Calculations on wurtzite ZnO with 33.3% Mg on the cation sublattice ((0001) film, equibiaxial strain -2%, one SQS realization, cell contents Zn₃₂Mg₁₆O₄₈) with DFT-LDA (remark: not checked against measurements) yield an electromechanical coupling kt² of 7.0 %.
Calculations on wurtzite Al₀.₇₅Sc₀.₂₅N with 8.33% B on the cation sublattice (unstressed, disorder represented by a single Al₃₂Sc₁₂B₄N₄₈ quasirandom cell) with HSE06 hybrid DFT (remark: the same calculation in r2SCAN+rVV10 missed its lab check) yield an electromechanical coupling kt² of 16.2 %.
With DFT-LDA, we obtain for wurtzite AlN with Sc on 33.3% of the cation sites ((0001) film at -1% biaxial strain, one quasi-random Al32Sc16N48 cell) (remark: the same calculation in r2SCAN+rVV10 missed its lab check) an electromechanical coupling kt² of 19.5 %.
With GGA-PBEsol, we obtain for (Ca, Si)-codoped w-AlN with Ca on 16.7% and Si on 16.7% of cation sites ((0001) film, equibiaxial strain -3%, one SQS realization, cell contents Al₃₂Ca₈Si₈N₄₈) (remark: the same calculation in r2SCAN+rVV10 missed its lab check; functionals disagree widely) an electromechanical coupling kt² of 1.2 %.